Calculated properties

The reaction C2H5* → C2H5(g) (desorption of a radical) at a surface Ga atom on otherwise clean 2×2 reconstruction of the GaAs(111)A face (a neighbouring As bears nothing, 1.66 nm² cell) was studied in RPBE//r2SCAN+rVV10 (remark: not checked against measurements), where its desorption energy equals 1.06 eV.